## Mo(110) with adsorbed XeF₂ and no other surface species or termination layer, coverage 0.89 per nm², reacted: split into Xe (on Mo) and 2 × F (on Mo), 2 Xe-F bonds opened
rev-vdW-DF2 results
remark: the same calculation in r2SCAN+rVV10 missed its lab check
adsorption energy with surface reaction, referenced to the gas-phase molecule (exothermic negative): -6.79 eV

## SiH4 adsorbed on bare β-Si3N4(0001), coverage 0.67 per nm², reacted: split into SiH3 (on N and Si) and H (on Si), 1 Si-H bond opened
ωB97M-V//r2SCAN+rVV10 results
remark: not checked against measurements; the surface is metastable, as it has a lower form; other products may be lower
adsorption energy with surface reaction, referenced to the gas-phase molecule (exothermic negative): -3.95 eV

## Pt(111) with adsorbed H₂ and no other surface species or termination layer, coverage 0.94 per nm², reacted: split into 2 × H (on Pt), 1 H-H bond opened
vdW-DF2 results
remark: the same calculation in r2SCAN+rVV10 missed its lab check; other products may be lower
adsorption energy with surface reaction, referenced to the gas-phase molecule (exothermic negative): -0.30 eV

## SiH2(NHtBu)2 adsorbed on hydroxylated anatase TiO2(001), with 4.7 terminal OH per nm², coverage 0.39 per nm², reacted: its Si on 1 O, rearranged, and in the adsorbate 1 Si-H bond opened and 1 N-H bond formed
RPBE-D3//r2SCAN+rVV10 results
remark: not checked against measurements; electrons probably enter the slab's conduction band, so it's sensitive to the cell and method; the real surface's reconstruction is left out; other products may be lower
adsorption energy with surface reaction, referenced to the gas-phase molecule (exothermic negative): -1.63 eV

## tBuNH2 adsorbed on amorphous SiO2 with 4.1 OH per nm², coverage 0.69 per nm², reacted: C4H12N (with H from the surface, unbound)
ωB97M-V//r2SCAN+rVV10 results
remark: the same calculation in r2SCAN+rVV10 missed its lab check; one small patch, and a learned potential made the glass; the surface is metastable, as it has a lower form; other products may be lower
adsorption energy with surface reaction, referenced to the gas-phase molecule (exothermic negative): -1.24 eV

## HF on clean monoclinic HfO₂(1̄11), coverage 0.76 per nm², reacted: split into F (on Hf) and H (on O), 1 F-H bond opened
ωB97M-V//r2SCAN+rVV10 results
remark: not checked against measurements
adsorption energy with surface reaction, referenced to the gas-phase molecule (exothermic negative): -2.23 eV

## (3-dimethylaminopropyl)dimethylindium adsorbed on bare amorphous InGaZnO4, coverage 0.86 per nm², reacted: split into InC6H15N (on O) and CH3 (on In), 1 In-C bond opened
RPBE-D3//r2SCAN+rVV10 results
remark: not checked against measurements; one small patch, and a learned potential made the glass; other products may be lower
adsorption energy with surface reaction, referenced to the gas-phase molecule (exothermic negative): -2.38 eV

## BF₃ on clean Si₀.₅Ge₀.₅(100), p(2×2) reconstruction with asymmetric (buckled) dimers, coverage 0.82 per nm², reacted: split into BF2 (on Ge) and F (on Si), 1 B-F bond opened
RPBE-D3//r2SCAN+rVV10 results
remark: the same calculation in r2SCAN+rVV10 missed its lab check; one random arrangement of the alloy; other products may be lower
adsorption energy with surface reaction, referenced to the gas-phase molecule (exothermic negative): -0.87 eV

## C₂H₄ on Si(110) whose top Si atoms each carry one H, coverage 0.80 per nm², reacted: C2H5 (with H from the surface, on Si)
r2SCAN+rVV10 results
remark: not checked against measurements; other products may be lower
adsorption energy with surface reaction, referenced to the gas-phase molecule (exothermic negative): -1.57 eV

## GaMe3 adsorbed on fluorinated β-Ga2O3(010), with 2.9 terminal F and 8.7 bridging F per nm², coverage 0.73 per nm², reacted: split into GaC2H6 (on F) and CH3 (on Ga), 1 Ga-C bond opened
HSE06-D3//r2SCAN+rVV10 results
remark: not checked against measurements; the surface is metastable, as it has a lower form; other products may be lower
adsorption energy with surface reaction, referenced to the gas-phase molecule (exothermic negative): -2.73 eV

## EtSH adsorbed on hydroxylated wurtzite ZnO(10-10), with 3.0 terminal OH, 3.0 bridging OH and 3.0 H2O per nm², coverage 0.75 per nm², reacted: split into C2H5S (on Zn) and OH2 (with OH from the surface, unbound), 1 S-H bond opened
RPBE-D3//r2SCAN+rVV10 results
remark: not checked against measurements; other products may be lower
adsorption energy with surface reaction, referenced to the gas-phase molecule (exothermic negative): -0.88 eV

## HCOOH adsorbed on bare Ru(0001), coverage 0.99 per nm², reacted: split into CHO2 (on Ru) and H (on Ru), 1 C-H bond opened
rev-vdW-DF2 results
remark: the same calculation in r2SCAN+rVV10 missed its lab check; other products may be lower
adsorption energy with surface reaction, referenced to the gas-phase molecule (exothermic negative): -1.37 eV

## adsorbed H₂S on hydroxylated hexagonal-phase La₂O₃(0001) with a hydroxyl density of 10.0 OH nm⁻², coverage 0.83 per nm², reacted: split into SH (on La) and H (on O), 1 S-H bond opened
rev-vdW-DF2//r2SCAN+rVV10 results
remark: not checked against measurements; one of several forms of this termination; the surface is metastable, as it has a lower form; other products may be lower
adsorption energy with surface reaction, referenced to the gas-phase molecule (exothermic negative): -1.14 eV

## HfCl₄ on GaAs(110) with every top Ga capped by one OH and every top As capped by one H, coverage 0.74 per nm², reacted: split into HfCl3 (on O) and Cl (on Ga), 1 Hf-Cl bond opened
HSE06-D3//r2SCAN+rVV10 results
remark: not checked against measurements; the surface is metastable, as it has a lower form; other products may be lower
adsorption energy with surface reaction, referenced to the gas-phase molecule (exothermic negative): -2.29 eV

## H₂S precursor or reactant on an unpassivated α-Al₂O₃(0001) surface, coverage 0.73 per nm², reacted: split into SH (on Al) and H (on O), 1 S-H bond opened
r2SCAN+rVV10 results
remark: not checked against measurements; other products may be lower
adsorption energy with surface reaction, referenced to the gas-phase molecule (exothermic negative): -1.61 eV

## atomic O adsorbed on diamond(111), with one H on each top C atom, coverage 1.14 per nm², reacted: OH (with H from the surface, on C)
rev-vdW-DF2//r2SCAN+rVV10 results
remark: not checked against measurements; other products may be lower
adsorption energy with surface reaction, referenced to the gas-phase molecule (exothermic negative): -4.70 eV

## HCl on unterminated 4H-SiC(112̄0), coverage 0.93 per nm², reacted: split into Cl (on Si) and H (on C), 1 Cl-H bond opened
RPBE-D3//r2SCAN+rVV10 results
remark: the same calculation in r2SCAN+rVV10 missed its lab check; other products may be lower
adsorption energy with surface reaction, referenced to the gas-phase molecule (exothermic negative): -3.09 eV

## NH2 adsorbed on θ-TaN(0001), with a full layer of NH in the places of the next N, coverage 1.12 per nm², reacted: NH3 (with H from the surface, unbound)
vdW-DF2 results
remark: not checked against measurements; an idealized termination; other products may be lower
adsorption energy with surface reaction, referenced to the gas-phase molecule (exothermic negative): -1.82 eV

## SiH₄ adsorption on the pristine WC(0001) slab with W termination, coverage 1.14 per nm², reacted: split into SiH3 (on W) and H (on W), 1 Si-H bond opened
r2SCAN+rVV10 results
remark: this method missed its lab check; other products may be lower
adsorption energy with surface reaction, referenced to the gas-phase molecule (exothermic negative): -3.71 eV

## SiF₄ on the bare AlN(101̄0) surface, coverage 1.08 per nm², reacted: split into SiF3 (on Al and N) and F (on Al), 1 Si-F bond opened
ωB97M-V//r2SCAN+rVV10 results
remark: not checked against measurements; other products may be lower
adsorption energy with surface reaction, referenced to the gas-phase molecule (exothermic negative): -3.75 eV

## HCl adsorbed on GaN(0001), with H on three in four of the top Ga atoms, coverage 0.95 per nm², reacted: split into Cl (on Ga) and H2 (with H from the surface, unbound), 1 Cl-H bond opened
rev-vdW-DF2//r2SCAN+rVV10 results
remark: not checked against measurements; the slab has an unscreened polarization field; other products may be lower
adsorption energy with surface reaction, referenced to the gas-phase molecule (exothermic negative): -1.30 eV

## substrate-free MoS₂ monolayer with sulfur vacancies on 1/16 of its top-face S sites and adsorbed Cl₂, coverage 0.72 per nm², reacted: split into Cl (unbound) and Cl (on Mo), 1 Cl-Cl bond opened
HSE06-D3//r2SCAN+rVV10 results
remark: not checked against measurements; other products may be lower
adsorption energy with surface reaction, referenced to the gas-phase molecule (exothermic negative): -2.52 eV

## SiBr₄ on the bare TiN(100) surface, coverage 0.86 per nm², reacted: split into SiBr3 (on Ti) and Br (on Ti), 1 Br-Si bond opened
rev-vdW-DF2 results
remark: the same calculation in r2SCAN+rVV10 missed its lab check; other products may be lower
adsorption energy with surface reaction, referenced to the gas-phase molecule (exothermic negative): -2.78 eV

## TMA on the clean Co(0001) surface, coverage 1.19 per nm², reacted: split into AlCH3 (on Co) and 2 × CH3 (on Co), 2 Al-C bonds opened
r2SCAN+rVV10 results
remark: this method missed its lab check; counts from the monomer, though the vapour can be largely dimers
adsorption energy with surface reaction, referenced to the gas-phase molecule (exothermic negative): -2.39 eV

## SiH₂Cl₂ on a Ge(100)-(2×1) slab whose dimers each hold one OH and one H, with all OH on the same side of the row, coverage 0.78 per nm², reacted: split into SiOH2Cl2 (with OH from the surface, unbound) and H (on Ge), 1 Si-H bond opened
HSE06-D3//r2SCAN+rVV10 results
remark: not checked against measurements; other products may be lower
adsorption energy with surface reaction, referenced to the gas-phase molecule (exothermic negative): -1.69 eV

## GeI4 adsorbed on bare Cu(111), coverage 1.14 per nm², reacted: split into GeI (on Cu) and 3 × I (on Cu), 3 Ge-I bonds opened
r2SCAN+rVV10 results
remark: this method missed its lab check
adsorption energy with surface reaction, referenced to the gas-phase molecule (exothermic negative): -5.39 eV

## O₃ on p(2×2)-O/Ir(111), 0.25 ML O in fcc hollows, coverage 0.98 per nm², reacted: split into O2 (on Ir) and O (on Ir), 1 O-O bond opened
rev-vdW-DF2 results
remark: not checked against measurements; other products may be lower
adsorption energy with surface reaction, referenced to the gas-phase molecule (exothermic negative): -4.08 eV

## MeSO3H adsorbed on bare β-Mo2N(001), coverage 0.69 per nm², reacted: split into CH3SO2 (on Mo) and OH (on Mo), 1 S-O bond opened
vdW-DF2 results
remark: the same calculation in r2SCAN+rVV10 missed its lab check; the surface is metastable, as it has a lower form; other products may be lower
adsorption energy with surface reaction, referenced to the gas-phase molecule (exothermic negative): -4.43 eV

## benzotriazole adsorbed on hydroxylated monoclinic ZrO2(-111), with 4.5 bridging OH per nm², coverage 0.75 per nm², reacted: split into C6H4N3 (on Zr) and H (on O), 1 N-H bond opened
HSE06-D3//r2SCAN+rVV10 results
remark: not checked against measurements; other products may be lower
adsorption energy with surface reaction, referenced to the gas-phase molecule (exothermic negative): -2.25 eV

## WCl₆ on an initially clean (111) surface of CoSi₂, topmost layers Si-Co-Si, coverage 0.91 per nm², reacted: split into WCl5 (on Co and Si) and Cl (on Si), 1 W-Cl bond opened
vdW-DF2 results
remark: not checked against measurements; other products may be lower
adsorption energy with surface reaction, referenced to the gas-phase molecule (exothermic negative): -1.56 eV